Computed values

When the SrHOCl (112̄0) surface (space group P6₃mc) (film thickness 4.1 Å) is calculated with HISS (remark: doubtful: it includes the strain energy of another functional's geometry), the surface energy γ is 0.44 J/m².
When the (100) face of potassium silver selenide (KAgSe) (space group P4/nmm) (film thickness 13.3 Å) is calculated with DFT-r2SCAN, the conduction band minimum below the vacuum level is 2.73 eV.
When the Pb₅Se₂Te₃ (100) surface (space group I4/mmm) (film thickness 4.5 Å) is calculated with PET-OMat-S (machine-learned potential), the surface energy γ is 0.15 J/m².
When a vanadium substitutional on In in beta-W-type Nb₃In (x_V = 12.5%) is calculated with MS-B86bl, the DOS within ~0.4 eV of E_F is 1.169 states/eV per atom.
When Hg₆S₅Se (space group Cm) is calculated with B3LYP, the calculated bandgap is 0.31 eV.
We ran DFT (LDA) on neutral Zn on the Ga site (site 5 of 6) in zinc gallium tin nitride (ZnGa₆SnN₈) (space group Pm) (relative to the pure elements, supercell of 32 atoms) (remark: doubtful: it includes the strain energy of another functional's geometry) and found that its defect formation enthalpy ΔH_f is 2.04 eV.
Experiment gives bulk As (grey amorphous) a band gap of 1.2 eV (300 K). We ran evGW0@r2SCAN on an atomically thin sheet of rhombohedral arsenic (number of layers: 2) and found that its calculated bandgap is 2.09 eV.
We ran DFT-PBEsol on Rb2MoO2S2 (space group C2/c) and found that its V/N is 25.2 Å3/atom.